Simulation summary

According to r²SCAN, monoclinic TlLa2ScO6 [#14] has an energy of formation of -3.02 eV/atom.
At the r²SCAN level, MgIrP [P-62m] shows a density of 9.40 g/cm³.